At the r²SCAN level, Sr3Al2Ge4 [C2/m, no. 12] shows a distance between the nearest aluminum and germanium atoms of 2.52 Å, a nearest-neighbour Ge–Ge distance of 2.64 Å and a distance between the nearest strontium and germanium atoms of 3.08 Å.

According to r²SCAN, GdPuMn2As2O2 [P4mm, no. 99] has a distance between the nearest gadolinium and oxygen atoms of 2.28 Å, a distance between the nearest plutonium and oxygen atoms of 2.34 Å and a distance between the nearest manganese and arsenic atoms of 2.52 Å.